Task: estimate the r2SCAN+rVV10 result for tetragonal ClITl2 in P4/mmm, No. 123.
Answer: mean electron effective mass 0.37 m_e

Task: estimate the DFT (r2SCAN) result for Na3As-type trisodium phosphide.
Answer: mean electron effective mass 0.15 m_e

Task: estimate the DFT (r2SCAN) result for CaGa2N2 in P-6m2.
Answer: mean electron effective mass 0.21 m_e

Task: estimate the DFT (r2SCAN) result for GaSeBr in Pnma.
Answer: mean electron effective mass 0.31 m_e

Task: estimate the r2SCAN+rVV10 result for trigonal As2Cl3PSi3 in P31m, No. 157.
Answer: mean electron effective mass 0.32 m_e

Task: estimate the DFT (r2SCAN) result for MgHfN2 in I41/amd.
Answer: mean electron effective mass 0.28 m_e

Q: What does r2SCAN+rVV10 give for cubic BrGeI in F-43m, No. 216?
A: The mean electron effective mass is 0.49 m_e.

Q: What does DFT (r2SCAN) give for rhombohedral LuMg2O6Ta in R3, No. 146?
A: The mean electron effective mass is 3.71 m_e.